{"compound": "Zn4SnSiGe2P8", "space_group": "Cm", "method": "r2SCAN meta-GGA", "energy of mixing ΔE_mix (reference states: Zn2SiGeP4 and Zn2SnGeP4, both in space group Pm) [meV atom⁻¹]": 3.019}